{"compound": "VCoP", "space_group": "Pnma", "method": "DFT-r2SCAN", "ρ [g cm⁻³]": 6.85, "energy relative to competing phases [meV per atom]": -151, "cohesive energy (E_coh) [eV per atom]": 5.10, "density of states at the Fermi level [per eV per atom]": 0.07}
{"compound": "Rh2FeSc", "space_group": "Fm-3m", "method": "DFT-r2SCAN", "ρ [g cm⁻³]": 8.57, "energy relative to competing phases [meV per atom]": 41, "cohesive energy (E_coh) [eV per atom]": 5.51, "density of states at the Fermi level [per eV per atom]": 0.45}
{"compound": "Ga2MgAs2", "space_group": "R-3m", "method": "r2SCAN+rVV10", "ρ [g cm⁻³]": 4.97, "energy relative to competing phases [meV per atom]": 75, "cohesive energy (E_coh) [eV per atom]": 3.22, "density of states at the Fermi level [per eV per atom]": 0.06}
{"compound": "InAuMgS2", "space_group": "C2/m", "method": "r2SCAN+rVV10", "ρ [g cm⁻³]": 6.66, "energy relative to competing phases [meV per atom]": 50, "cohesive energy (E_coh) [eV per atom]": 3.82, "density of states at the Fermi level [per eV per atom]": 0.09}
{"compound": "ordered Cd0.5Zn0.5Te", "space_group": "P-4m2", "method": "r2SCAN+rVV10", "ρ [g cm⁻³]": 5.76, "energy relative to competing phases [meV per atom]": 12, "cohesive energy (E_coh) [eV per atom]": 2.52}
{"compound": "InMoN2", "space_group": "P-31m", "method": "DFT-r2SCAN", "ρ [g cm⁻³]": 7.85, "energy relative to competing phases [meV per atom]": 66, "cohesive energy (E_coh) [eV per atom]": 4.70, "density of states at the Fermi level [per eV per atom]": 0.11}
{"compound": "InTi4N5", "space_group": "P-31m", "method": "DFT-r2SCAN", "ρ [g cm⁻³]": 5.54, "energy relative to competing phases [meV per atom]": 44, "cohesive energy (E_coh) [eV per atom]": 6.07, "density of states at the Fermi level [per eV per atom]": 0.25}
{"compound": "AlInZn3N4", "space_group": "Pnma", "method": "DFT-r2SCAN", "ρ [g cm⁻³]": 5.97, "cohesive energy (E_coh) [eV per atom]": 3.63}
{"compound": "α-GeSe", "space_group": "Pnma", "method": "r2SCAN+rVV10", "ρ [g cm⁻³]": 5.30, "cohesive energy (E_coh) [eV per atom]": 3.59, "measured": "density = 5.52 g/cm³ (orthorhombic), cohesive energy = 642 kJ/mol (heats of formation)"}
{"compound": "Cu2AgSbS4", "space_group": "I-42m", "method": "r2SCAN+rVV10", "ρ [g cm⁻³]": 4.90, "energy relative to competing phases [meV per atom]": 27, "cohesive energy (E_coh) [eV per atom]": 3.57}
{"compound": "VGaAg4O6", "space_group": "Pmn21", "method": "DFT-r2SCAN", "ρ [g cm⁻³]": 6.19}
{"compound": "Mg2Sc3ZrON5", "space_group": "Pm", "method": "DFT-r2SCAN", "ρ [g cm⁻³]": 4.46, "energy relative to competing phases [meV per atom]": 52, "cohesive energy (E_coh) [eV per atom]": 6.07}
{"compound": "Al8CuPdFe6", "space_group": "P4/mmm", "method": "DFT-r2SCAN", "ρ [g cm⁻³]": 5.74, "energy relative to competing phases [meV per atom]": 25, "cohesive energy (E_coh) [eV per atom]": 4.35, "density of states at the Fermi level [per eV per atom]": 0.26}
{"compound": "SiCO4", "space_group": "C2", "method": "r2SCAN+rVV10", "ρ [g cm⁻³]": 2.08, "energy relative to competing phases [meV per atom]": 29, "cohesive energy (E_coh) [eV per atom]": 6.18}
{"compound": "3C-SiC", "space_group": "F-43m", "method": "DFT-r2SCAN", "ρ [g cm⁻³]": 3.22, "energy relative to competing phases [meV per atom]": -299, "cohesive energy (E_coh) [eV per atom]": 6.44, "measured": "density = 3.17 g/cm³ (β, fcc), cohesive energy = 6.34 eV per atom (β (cubic))"}
{"compound": "InScBa3N4", "space_group": "P21/c", "method": "DFT-r2SCAN", "ρ [g cm⁻³]": 5.77, "energy relative to competing phases [meV per atom]": 175, "cohesive energy (E_coh) [eV per atom]": 4.34}
{"compound": "CuSeS", "space_group": "Pmn21", "method": "r2SCAN+rVV10", "ρ [g cm⁻³]": 5.47, "cohesive energy (E_coh) [eV per atom]": 3.47, "density of states at the Fermi level [per eV per atom]": 0.447}
{"compound": "Ru3ErO9", "space_group": "P-3m1", "method": "DFT-r2SCAN", "ρ [g cm⁻³]": 6.22, "energy relative to competing phases [meV per atom]": 50}
{"compound": "GaSmRbH7", "space_group": "P21", "method": "DFT-r2SCAN", "ρ [g cm⁻³]": 3.45, "energy relative to competing phases [meV per atom]": 50}
{"compound": "Cu3Ge2Sb5", "space_group": "P1", "method": "r2SCAN+rVV10", "ρ [g cm⁻³]": 6.93, "energy relative to competing phases [meV per atom]": 51, "cohesive energy (E_coh) [eV per atom]": 3.40, "density of states at the Fermi level [per eV per atom]": 0.16}
{"compound": "beryllium nitride", "space_group": "R-3c", "method": "DFT-r2SCAN", "ρ [g cm⁻³]": 2.76, "energy relative to competing phases [meV per atom]": 230, "cohesive energy (E_coh) [eV per atom]": 5.18, "measured": "Be3N2 (α, Ia-3): density = 2.709 g/cm³ (pycnometric)"}
{"compound": "2H ε-gallium selenide", "method": "r2SCAN+rVV10", "ρ [g cm⁻³]": 5.03, "cohesive energy (E_coh) [eV per atom]": 3.54, "measured": "GaSe (hexagonal, layered): density = 5.03 g/cm³"}
{"compound": "NiZr2O5", "space_group": "Pnma", "method": "r2SCAN+U", "ρ [g cm⁻³]": 5.24, "energy relative to competing phases [meV per atom]": 125}
{"compound": "Sn5Ga4O16", "space_group": "C2/m", "system": "without spin polarization", "method": "r2SCAN+rVV10", "ρ [g cm⁻³]": 6.45, "cohesive energy (E_coh) [eV per atom]": 4.98}
{"compound": "Ti6ThN2", "space_group": "P21212", "method": "DFT-r2SCAN", "ρ [g cm⁻³]": 6.41, "energy relative to competing phases [meV per atom]": 23, "cohesive energy (E_coh) [eV per atom]": 5.80, "density of states at the Fermi level [per eV per atom]": 0.55}
{"compound": "Cu9Ge", "space_group": "P-1", "method": "DFT-r2SCAN", "ρ [g cm⁻³]": 9.09, "energy relative to competing phases [meV per atom]": 4, "cohesive energy (E_coh) [eV per atom]": 3.89, "density of states at the Fermi level [per eV per atom]": 0.28}
{"compound": "wurtzite AlN", "space_group": "P63mc", "method": "DFT-r2SCAN", "ρ [g cm⁻³]": 3.27, "energy relative to competing phases [meV per atom]": -1623, "cohesive energy (E_coh) [eV per atom]": 5.82, "measured": "density = 3.3 g/cm³ (ceramic, 99% purity), cohesive energy = 5.79 eV per atom"}
{"compound": "iridium ditelluride", "space_group": "C2/m", "system": "without spin polarization", "method": "r2SCAN+rVV10", "ρ [g cm⁻³]": 10.37, "cohesive energy (E_coh) [eV per atom]": 4.54, "density of states at the Fermi level [per eV per atom]": 0.169, "measured": "IrTe2 (P-3m1): density = 10.3 g/cm³ (X-ray density)"}
{"compound": "RuSi3", "space_group": "C2/m", "method": "DFT-r2SCAN", "ρ [g cm⁻³]": 5.27, "energy relative to competing phases [meV per atom]": 293, "cohesive energy (E_coh) [eV per atom]": 5.21, "density of states at the Fermi level [per eV per atom]": 0.29}
{"compound": "Nb2SnSe4", "space_group": "P-3m1", "method": "r2SCAN+rVV10", "ρ [g cm⁻³]": 6.65, "energy relative to competing phases [meV per atom]": 75, "cohesive energy (E_coh) [eV per atom]": 4.79, "density of states at the Fermi level [per eV per atom]": 0.64}
{"compound": "TiNiF6", "space_group": "P-31m", "method": "r2SCAN+rVV10", "ρ [g cm⁻³]": 3.79, "cohesive energy (E_coh) [eV per atom]": 4.97}
{"compound": "Y3B2", "space_group": "Pmmm", "method": "DFT-r2SCAN", "ρ [g cm⁻³]": 4.63, "energy relative to competing phases [meV per atom]": 48, "cohesive energy (E_coh) [eV per atom]": 5.28, "density of states at the Fermi level [per eV per atom]": 0.64}